Simulation summary

r2SCAN ΔSCF run on InGaZnO4 in a low-density amorphous state at 5.53 g/cm³, O atom (neighbours Ga at 1.86 Å (which has 4 O), Zn at 2.03 Å (4 O), In at 2.14 Å (5 O), In at 2.38 Å (5 O); 2.5 Å from the defect) at interstitial H (charge -1; as H on metal; nearest metals In at 1.8 Å, In at 2.0 Å, In at 3.3 Å, Zn at 3.4 Å and Ga at 3.4 Å) (remark: not checked against measurements; a learned potential made the glass; usually not the lowest form at this charge; without the cell's charged background, about 0.2 eV higher per unit of positive charge) finished: XPS chemical shift ΔE_b of the O 1s level relative to its mean in the defect-free film = -0.08 eV